DFT results

r2SCAN meta-GGA run on Fe3Sn (space group P63/mmc), (10-10) surface, 9.3 Å film finished: work function = 4.56 eV
HSE06 hybrid DFT run on Nb3Mo2Ru, film, in (010) orientation,, approx. thickness: 14 Å, orientation: {110} (parent cubic basis), substitution: Co for outermost Ru (remark: doubtful) finished: work function = 4.29 eV
SCAN+rVV10 run on ScGeTe, film, in (100) orientation,, about 10 Å thick, orientation given in the ordered crystal's axes, with selenium in place of the outermost tellurium finished: work function = 4.24 eV
r2SCAN meta-GGA run on Fe6Ga2Al (space group C2/m), (100) face, 5.9 Å thick film finished: work function = 3.74 eV
r2SCAN+D3(BJ) run on Hf2TiS6, neutral titanium vacancy defect in a sheet, 36-atom supercell (remark: doubtful) finished: work function = 6.78 eV
r2SCAN meta-GGA run on V4WRu (space group Cmmm), (100) face, 6.3 Å thick film finished: work function = 4.78 eV
AM05 run on CoNiAs (space group P-62m), (10-10) face, 10.4 Å thick film finished: work function = 4.49 eV
r2SCAN meta-GGA run on Y2BiTe (space group R-3m), (11-20) face, 6.6 Å thick film finished: work function = 3.35 eV
HISS run on CrTi2MoN4 (space group P3m1), (11-20) face, 4.2 Å thick film (remark: doubtful: this k-mesh is coarse for a metal) finished: work function = 3.73 eV
r2SCAN meta-GGA run on Ta5Sb4 (space group I4/m), (001) surface, 5.3 Å film finished: work function = 4.51 eV
DFT (PBEsol) run on LuScO2 (space group R-3m), (11-20) face, 8.6 Å thick film finished: work function = 2.66 eV
HSE06 hybrid DFT run on Ca2Mg6Y (space group P6/mmm), (10-10) face, 7.9 Å thick film finished: work function = 3.34 eV
DFT-LDA run on NiV2S4 (space group C2/m), (010) face, 6.3 Å thick film finished: work function = 5.28 eV
r2SCAN meta-GGA run on Ti2Pd3 (space group Cmcm), (110) face, 4.4 Å thick film finished: work function = 3.96 eV
v2-sregTM run on La2InGa (space group Fm-3m), (110) surface, 13.5 Å film finished: work function = 3.20 eV
MS-PBEl run on Si5C3 (space group P3m1), (11-20) surface, 7.9 Å film finished: work function = 4.75 eV